{"compound": "fluorinated wurtzite ZnO(10-10), with 11.9 F per nm²", "system": "surface O atom (bonded to 4 Zn; 1.6 Å below the adsorbate-free surface's top heavy atom) beside intact adsorbed iPrOH, coverage 0.75 per nm²", "method": "HSE06 ΔSCF on r²SCAN+rVV10 geometries", "remark": "its lab check passed, but had no case like this; the surface is metastable, as it has a lower form; a bond of the surface opens", "core-level O 1s binding energy (from the vacuum level of the adsorbate-free surface, calibrated to one measured line) [eV]": 537.34, "core-level O 1s binding-energy shift (relative to the substrate's own line) [eV]": 0.10}
{"compound": "initially bare rutile GeO2(110), after adsorbing 1.9 HBr per nm²", "system": "1.07 nm² cell", "method": "r²SCAN+rVV10", "remark": "from a provisional projection; sensitive to the slab's thickness", "mean ICOHP of the intact back bonds to Ge before the modification (surface O bonded to 1 H of the added atoms) [eV]": -7.64, "mean ICOHP of the intact back bonds to Ge after the modification (surface O bonded to 1 H of the added atoms) [eV]": -5.27}
{"compound": "zinc-blende ZnTe", "system": "platinum in an interstitial position (Pt_i)", "method": "r²SCAN+rVV10", "distance from the Pt atom to its nearest neighbour, Zn (charge -1) [Å]": 2.51, "distance from the Pt atom to its nearest neighbour, Zn (charge -2) [Å]": 2.42}
{"compound": "Si2CN4", "space_group": "Aea2, No. 41", "system": "strontium-for-silicon substitution (Sr_Si)", "method": "r2SCAN meta-GGA", "remark": "this charge state isn't settled", "Bader charge of the Sr atom (defect charge +4) [e]": 1.68, "Bader charge of the Sr atom (defect charge +2) [e]": 1.63, "Bader charge of the Sr atom (defect charge -2) [e]": 1.60}
{"compound": "isolated W adatom on Au(111) under 3% biaxial compressive strain", "method": "transition-state theory on r²SCAN+rVV10", "remark": "not checked against measurements; a lower site may have been missed; the adatom is metastable, as it's lower once it enters or rearranges the surface; only a scale, as the barrier is under 3 kT", "rate per path of hopping in the easiest direction (25 °C) [s⁻¹]": 1.5e+11, "rate per path of hopping in the easiest direction (100 °C) [s⁻¹]": 2.5e+11, "rate per path of hopping in the easiest direction (250 °C) [s⁻¹]": 4.4e+11, "rate per path of hopping in the easiest direction (400 °C) [s⁻¹]": 6e+11}
{"compound": "otherwise clean InAs(110)", "system": "reaction AsH3(g) + CH3* → AsH2* + CH4(g) (exchange with a surface group; the molecule's H atom bonds to the surface group's C atom, and the rest of the molecule stays on the surface) at a surface In atom, a neighbouring As bears H, 1.57 nm² cell", "method": "transition-state theory on ωB97M-V//r²SCAN+rVV10", "remark": "not checked against measurements", "log10 of the rate of crossing the barrier in s⁻¹ (from the gas at 1 Torr, per free site, 400 °C)": -1.9, "log10 of the rate of crossing the barrier in s⁻¹ (from the gas at 1 Torr, per free site, 550 °C)": -1.2, "log10 of the rate of crossing the barrier in s⁻¹ (from the gas at 1 Torr, per free site, 700 °C)": -0.7, "log10 of the rate constant of crossing the barrier in s⁻¹ (from the adsorbed state, 400 °C)": 3.3, "log10 of the rate constant of crossing the barrier in s⁻¹ (from the adsorbed state, 550 °C)": 4.8, "log10 of the rate constant of crossing the barrier in s⁻¹ (from the adsorbed state, 700 °C)": 5.8}
{"compound": "RuAl", "space_group": "Pm-3m, No. 221", "system": "atomic oxygen adsorbed on the (110) surface, (5 4 -1) vicinal without reconstruction, 10.9 Å wide terraces separated by steps running along [1-11], O–O spacing 10.3 Å parallel to the steps", "method": "r²SCAN+rVV10 on rescaled PBEsol geometries", "remark": "this method missed its lab check; run without spin, though a magnetic state may lie lower", "binding energy to the step (from its best terrace site to its best step site, positive if it gathers at steps) [eV]": 0.06, "change in the step energy per length (on moving the O from the terrace to the step) [meV/Å]": -5, "log10 of the ratio of its best step site's occupancy to its best terrace site's (dilute Boltzmann estimate at 25 °C)": 0.9, "log10 of the ratio of its best step site's occupancy to its best terrace site's (dilute Boltzmann estimate at 200 °C)": 0.6, "log10 of the ratio of its best step site's occupancy to its best terrace site's (dilute Boltzmann estimate at 400 °C)": 0.4}
{"compound": "pristine (110) facet of rutile-type TiO2", "system": "Cl atom (in Cl3Si; bonded to Si, and to Ti of the surface; Cl-Si 2.18 Å, Cl-surface Ti 2.66 Å) of the adsorbed product of the step Si2Cl6 → SiCl3* + SiCl3* (SiCl3 = trichlorosilyl), areal coverage of 0.87 per square nanometer", "method": "HSE06 ΔSCF on r²SCAN+rVV10 geometries", "remark": "its lab check passed, but had no case like this; the product may have lower forms", "core-level Cl 2p3/2 binding energy (from the vacuum level of the adsorbate-free surface, calibrated to one measured line) [eV]": 204.75}
{"compound": "4H-SiC", "space_group": "P63mc", "system": "Sc on Si's site next to interstitial F, in its lowest form at each charge", "method": "r2SCAN meta-GGA", "remark": "not checked against measurements", "transition level above valence band (+1/0) [eV]": 0.20, "pressure coefficient of the transition level's height above the valence band (+1/0) [meV/GPa]": 6, "pressure coefficient of the transition level's depth below the conduction band (+1/0) [meV/GPa]": -4}
{"compound": "atomic Cl adsorbed on Al/Rh-terminated RhAl(110) precovered with 6.9 Cl per nm²", "system": "1.01 nm² of surface per periodic cell", "method": "rev-vdW-DF2", "remark": "this method missed its lab check on clean surfaces", "adsorption energy (negative if bound) [eV]": -3.16, "change in adsorption energy from the clean surface (positive if weaker) [eV]": 0.39}
{"compound": "Cl-Si(100) surface (2×1, 1 Cl on each dimer atom)", "system": "etch step Cl2(g) → Cl (held as an anion, near the surface but with no covalent bond to it) + Cl (on the site's own Si and its neighbour Ge), with the surface's Si-Ge parted (the first reaction of Cl2 near the Si-Ge back bond of (*Ge)2(*GeCl)SiCl; Ge in place of three of the site's Si neighbours), computational cell spanning 1.18 nm² in the surface plane", "method": "transition-state theory on rev-vdW-DF2//r²SCAN+rVV10", "remark": "r2SCAN+rVV10 missed its lab check on barriers; another bond may react more easily", "log10 of the rate of crossing the barrier in s⁻¹ (from the gas at 1 Torr, per free site, 25 °C)": -2.7, "log10 of the rate of crossing the barrier in s⁻¹ (from the gas at 1 Torr, per free site, 250 °C)": -0.5, "log10 of the rate of crossing the barrier in s⁻¹ (from the gas at 1 Torr, per free site, 600 °C)": 0.8, "log10 of the rate constant of crossing the barrier in s⁻¹ (from the adsorbed state, 25 °C)": 3.8, "log10 of the rate constant of crossing the barrier in s⁻¹ (from the adsorbed state, 250 °C)": 7.2}
{"compound": "amorphous In-Ga mixed oxide with a molar In-to-Ga ratio of 1:5", "system": "O atom (bonded to 1 In and 2 Ga; 2.78 Å from the defect) at an O vacancy holding one H (charge -1; as H on metal; the missing O was bonded to 1 In and 2 Ga; nearest metals Ga at 1.7 Å, In at 1.8 Å, Ga at 2.2 Å, Ga at 3.2 Å and Ga at 3.3 Å)", "method": "r2SCAN meta-GGA", "remark": "such values missed their lab check; a learned potential made the glass; metals trap two of the electrons, and in HSE06 such forms are almost never as stable as charge +1", "quadrupole coupling C_Q of ¹⁷O [MHz]": 6.06, "field-gradient asymmetry η": 0.26}
{"compound": "(110) surface of germanium with every outermost atom terminated by a single hydrogen atom", "system": "etch step (*Ge)(*GeH)2Ge(OCH3) + HCl(g) → (*Ge)(*GeH)GeCl(OCH3) + *GeH2 (HCl breaking the Ge-Ge chain bond), computational cell spanning 1.36 nm² in the surface plane", "method": "r²SCAN+rVV10", "remark": "this method missed its lab check on barriers", "activation barrier (from the adsorbed state) [eV]": 1.84, "transition-state energy (relative to the separated reactants) [eV]": 1.46, "reverse barrier [eV]": 0.98}
{"compound": "NH3* → NH2* + H* on acac-precovered Mo(321) (1.8 acac/nm²)", "system": "1.67 nm² cell, acac: acetylacetonate", "method": "RPBE//rev-vdW-DF2", "remark": "the layer has a lower arrangement that the search missed; any barrier to entering the layer is left out", "energy of the transition state relative to the gas-phase reactant [eV]": 0.16}
{"compound": "unsupported 6-cation-layer ZrO2 (101) slab cleaved from the tetragonal P42/nmc phase", "system": "bare surfaces, dopants in the second cation plane, 1 Ta_Zr and 1 N_O per 45 Å² cell, indexing cell 3.6 × 3.6 × 5.2 Å", "method": "r²SCAN+rVV10", "remark": "not checked against measurements", "solution energy (taking up monoclinic TaON and giving off monoclinic ZrO2) [eV per Ta]": 0.518, "change on doping in the vacuum-level step (face near the dopants minus far face) [eV]": -0.81}
{"compound": "excess Sr atom dissolved in porous OSG (SiCOH) at two methyl groups per three Si", "system": "net charge +1, Fermi energy at midgap, cell average over ground-state sites", "method": "HSE06 on r²SCAN geometries", "remark": "not checked against measurements; the glass is a bond-switching model", "solution energy (against a free Sr atom) [eV]": -2.10}
{"compound": "interstitial oxygen near the interface between SiO2 and Si(110)", "system": "0.5 Å into the Si from interface 2, bonded to 2 Si at charge 0", "method": "HSE06 hybrid DFT", "remark": "one site in one model", "net spin moment (charge state 0) [μB]": 0.00, "length of the O atom's shortest bond, to Si (charge state 0) [Å]": 1.606, "intrinsic atomic orbital (IAO) charge of the O atom (charge state 0) [e]": -0.91}
{"compound": "amorphous In-Zn mixed oxide with a molar In-to-Zn ratio of 2:1", "system": "Zn atom (bonded to 4 O; 2.47 Å from the defect) at interstitial H (charge -1; as a hydroxyl; nearest metals Zn at 2.5 Å, Zn at 2.6 Å, Zn at 2.6 Å, In at 2.7 Å and In at 2.8 Å)", "method": "LAK on r²SCAN geometries", "remark": "such values missed their lab check; a learned potential made the glass; it may ionize in a larger cell; metals trap two of the electrons, and in HSE06 such forms are almost never as stable as charge +1", "quadrupole coupling C_Q of ⁶⁷Zn [MHz]": 38.6}
{"compound": "AbA BcB-stacked Janus bilayer MoSSe (S-Mo-Se/Se-Mo-S)", "system": "biaxial strain ε = +4%, site order: bottom to top, uppercase = anion", "method": "optB86b-vdW", "remark": "not checked against measurements; sensitive to the choice of valence shells", "interlayer spacing between the facing atomic planes [Å]": 3.144}
{"compound": "shorted capacitor of polar (Pca21) Hf0.5Zr0.5O2 (001) on Ti-ended TiN(111) and under Nb-ended NbN(111)", "system": "8 cation planes thick, ordered alloy, rock-salt TiN and rock-salt NbN strained to fit the film, abrupt single-domain model, polarization counted from cubic fluorite, at the bottom electrode", "method": "PBEsol on r²SCAN+rVV10 geometries", "remark": "the same calculation in r2SCAN+rVV10 missed its lab check; an electrode reconstructed; a band edge may be pinned at the Fermi level; electrons in the film probably pin an interface's barrier; includes any change in the interface's bonding", "change in the electron barrier on polarization switching (pointing away from the electrode minus toward it) [eV]": 0.39}
{"compound": "GaAl3P4", "space_group": "P-43m", "system": "Nb on Al's site, an ordered alloy", "method": "r2SCAN meta-GGA", "distance from the Nb atom to its nearest neighbour, P (charge +1) [Å]": 2.44, "displacement of the Nb atom from the lattice site (charge +1) [Å]": 0.01, "distance from the Nb atom to its nearest neighbour, P (charge 0) [Å]": 2.47, "displacement of the Nb atom from the lattice site (charge 0) [Å]": 0.01}
{"compound": "HfF4(-111)", "system": "reaction Hf(OCH3)3* + F* + Si(CH3)3(OCH3)(g) → Hf(OCH3)4* + SiF(CH3)3(g) at a top Hf atom (originally bonded to 6 F), simulation cell with a 1.78 nm² cross-section parallel to the surface", "method": "ωB97M-V//r²SCAN+rVV10", "remark": "not checked against measurements; a state may be metastable", "reaction energy of the ligand's uptake [eV]": -0.11}
{"compound": "NbAl3", "space_group": "I4/mmm, No. 139", "system": "D022 lattice held at a constant hydrostatic pressure of 4 GPa and strained in tension along [001], other stresses relaxed, stress and strain counted from the state at pressure", "method": "r2SCAN meta-GGA", "distance between the Al-Al neighbours that the load stretches most (at 0% tensile strain) [Å]": 2.848, "distance between the Al-Al neighbours that the load stretches most (at 1% tensile strain) [Å]": 2.862, "distance between the Al-Al neighbours that the load stretches most (at 2.5% tensile strain) [Å]": 2.883, "distance between the Al-Al neighbours that the load stretches most (at 5% tensile strain) [Å]": 2.920, "distance between the Al-Al neighbours that the load stretches most (at 7.5% tensile strain) [Å]": 2.958, "distance between the Al-Al neighbours that the load stretches most (at 10% tensile strain) [Å]": 2.997}
{"compound": "amorphous HfO2 with 6.7 OH groups/nm²", "system": "surface Hf atom (bonded to 6 O, and to O of the adsorbate; 3.3 Å below the adsorbate-free surface's top heavy atom) beside intact adsorbed tBuOH, areal coverage of 0.84 per square nanometer", "method": "r²SCAN+rVV10", "remark": "one small patch, and a learned potential made the glass", "shortest bond length Hf-O [Å]": 2.00, "longest bond length Hf-O [Å]": 2.26, "bond length Hf-O (to the adsorbate) [Å]": 2.36}